AM05 run on LaIn, (110) film, about 14 Å thick, with Cd for the outermost In finished: density of states within about 0.2 eV of the Fermi level = 1.037 states/eV per atom
HSE06 hybrid DFT run on CaRh2Ge2 (P4/nmm, no. 129), (100) surface, 6.3 Å thick film finished: calculated band gap = 0.0 eV
optPBE-vdW run on Mg2Pb3S4Se (R-3m, no. 166) finished: mean electron effective mass = 0.33 m_e
r2SCAN meta-GGA run on SrAu2Sn2 (P4/nmm, no. 129) finished: volume = 25 Å³/atom
GGA-PBEsol run on Co3Ni (I4/mmm, no. 139) finished: volume = 10 Å³/atom
r²SCAN+SOC run on Ti4IrRh (P4/mmm), (101) surface, 8.7 Å film finished: work function = 3.3 eV
HSE06 hybrid DFT run on RuNiCuAl2 (I4mm, no. 107), (110) surface, 8.4 Å thick film finished: calculated band gap = 0.0 eV
GGA-PBEsol run on SrNiCu2 (R3m, no. 160), (11-20) surface, 4.1 Å thick film finished: calculated band gap = 0.0 eV
GGA-PBEsol run on Ti3Al7 (P-1, no. 2), neutral Al-on-Ti antisite (next to 10 Al and 2 Ti), supercell of 30 atoms, under aluminum-rich conditions finished: formation energy = 0.0 eV
DFT-LDA run on PdNiCu2 (R-3m, no. 166) finished: net magnetic moment = 0.0 μB/atom
GGA-PBEsol run on SrUO4 (R-3m) finished: volume = 13 Å³/atom
r2SCAN meta-GGA run on Sc4Pt2Ag (R-3m, no. 166) finished: lattice constant a = 4.664 Å, lattice constant c = 22.41 Å, density = 8.001 g/cm³, mean distance to the nearest neighbour = 2.778 Å, shortest distance between two atoms = 2.737 Å